According to r2SCAN meta-GGA, cubic MnGa12 (space group Im-3, cubic) has a net magnetization of 0.2 Bohr magnetons per atom.
According to vdW-DF-C09, Ca2LaFe3O9 (space group P-3m1) has a net magnetization of 0.6 Bohr magnetons per atom.
At the r2SCAN meta-GGA level, the (001) monoclinic Tl2RuCl2Br4 surface (space group C2/m, monoclinic) (film 11.7 angstroms in thickness) shows a net magnetization of 0.2 Bohr magnetons per atom.
According to HSE06 hybrid DFT, the (11-20) rhombohedral Ni3Fe surface (space group R-3m, rhombohedral) (film 7.4 angstroms in thickness) (remark: doubtful: the run may have ended in a false, metastable or unconverged electronic or spin state) has a net magnetization of 1.4 Bohr magnetons per atom.
At the HSE06 hybrid DFT level, a (100) film of BaYb2NiO5 (about 7 Å thick) (remark: doubtful: the run may have ended in a false, metastable or unconverged electronic or spin state; 4f moments left out) shows a net magnetization of 0.1 Bohr magnetons per atom.
At the HISS level, the (100) surface of Li2MnTeO6 (space group C2) (7.1 Å film) shows a net magnetization of 0.3 Bohr magnetons per atom.
At the MS0 level, the (101) surface of MnGe2 (space group I4/mcm) (13.2 Å film) shows a net magnetization of 0.8 Bohr magnetons per atom.
At the HSE06 hybrid DFT level, the (110) orthorhombic Mn3Pt2Ni5 surface (space group Pmmm, orthorhombic) (film 6.3 angstroms in thickness) shows a net magnetization of 1.8 Bohr magnetons per atom.
According to r²SCAN+rVV10, orthorhombic K2VCl3F (space group Immm, orthorhombic) (remark: not the ground state) has a net magnetization of 0.4 Bohr magnetons per atom.
According to BEEF-vdW, the (010) orthorhombic Fe5As surface (space group Cmmm, orthorhombic) (film 11.8 angstroms in thickness) has a net magnetization of 1.8 Bohr magnetons per atom.
According to r2SCAN meta-GGA, tetragonal ScTi2Co3 (space group P4/mmm, tetragonal) has a net magnetization of 0.3 Bohr magnetons per atom.
At the GGA-PBEsol level, Ruddlesden-Popper Sr3Fe2O6 (remark: not the ground state) shows a net magnetization of 0.8 Bohr magnetons per atom.
According to r2SCAN meta-GGA, the (100) tetragonal CrPd8 surface (space group I4/mmm, tetragonal) (film 16.4 angstroms in thickness) (remark: not the ground state) has a net magnetization of 0.2 Bohr magnetons per atom.
At the GGA-PBEsol level, a (110) surface slab of GdCu (t ≈ 12 Å, outermost Cu atoms replaced with Mg) shows a net magnetization of 3.7 Bohr magnetons per atom.
According to vdW-DF-C09, the (010) surface of Na2CrF4 (space group P21/c) (9.4 Å film) has a net magnetization of 0.6 Bohr magnetons per atom.
At the DFT-LDA level, the (101) surface of Mg2TiAu3 (space group P4/mmm) (12.1 Å film) shows a net magnetization of 0.2 Bohr magnetons per atom.
According to GGA-PBEsol, MnCoNi2 (space group I4/mmm) has a net magnetization of 1.2 Bohr magnetons per atom.
At the GGA-PBEsol level, orthorhombic GdYCuO4 (space group Cmcm, orthorhombic) shows a net magnetization of 1.0 Bohr magnetons per atom.
According to HSE06 hybrid DFT, a (101) surface slab of Fe6Co2N (thickness t ≈ 8 Å (ordered-cell indices), Ni substitution at the outermost Co sites) has a net magnetization of 2.3 Bohr magnetons per atom.
At the DFT-LDA level, the (100) tetragonal NpAsS surface (space group P4/nmm, tetragonal) (film 9.5 angstroms in thickness) shows a net magnetization of 1.2 Bohr magnetons per atom.
At the GGA-PBEsol level, Mn2Fe2Co2SnSi (space group P-4m2) shows a net magnetization of 1.1 Bohr magnetons per atom.
According to r2SCAN meta-GGA, the (0001) rhombohedral Fe5Al2 surface (space group R-3m, rhombohedral) (film 11.6 angstroms in thickness) has a net magnetization of 1.7 Bohr magnetons per atom.
According to HISS, the (110) tetragonal IrCoGa2 surface (space group P4/mmm, tetragonal) (film 8.3 angstroms in thickness) has a net magnetization of 0.4 Bohr magnetons per atom.
According to HSE03, the (11-20) hexagonal IrCo2Ni surface (space group P-6m2, hexagonal) (film 6.5 angstroms in thickness) has a net magnetization of 1.5 Bohr magnetons per atom.
At the GGA-PBEsol level, the (110) surface of Ra2LaOsO6 (space group Fm-3m) (12.2 Å film) (remark: not the ground state) shows a net magnetization of 0.2 Bohr magnetons per atom.
According to TASK, the (010) monoclinic Ag2MnCr2S6 surface (space group C2/m, monoclinic) (film 15.4 angstroms in thickness) has a net magnetization of 0.8 Bohr magnetons per atom.
At the r²SCAN+rVV10 level, the (11-20) rhombohedral BaNi3 surface (space group R-3m, rhombohedral) (film 4.1 angstroms in thickness) shows a net magnetization of 0.5 Bohr magnetons per atom.
At the GGA-PBEsol level, a (010) surface slab of Mn3Fe2Co (thickness t ≈ 8 Å (ordered-cell indices), Ni substitution at the outermost Mn sites) (remark: doubtful: the cells may be in different spin or electronic states, so their differences needn't come from the stated change) shows a net magnetization of 1.6 Bohr magnetons per atom.
At the HSE06 hybrid DFT level, the (110) cubic SrReF6 surface (space group Fm-3m, cubic) (film 9.2 angstroms in thickness) shows a net magnetization of 0.4 Bohr magnetons per atom.
At the r²SCAN+rVV10 level, the (10-10) hexagonal CoNiGe surface (space group P-62m, hexagonal) (film 17.1 angstroms in thickness) shows a net magnetization of 0.4 Bohr magnetons per atom.
At the GGA-PBEsol level, the (110) tetragonal ScTiCo2 surface (space group P4/mmm, tetragonal) (film 8.4 angstroms in thickness) shows a net magnetization of 0.0 Bohr magnetons per atom.
At the GGA-PBEsol level, a (11-20) surface slab of LiCeCu2P2 (t ≈ 8 Å, outermost Ce atoms replaced with Lu) shows a net magnetization of 0.1 Bohr magnetons per atom.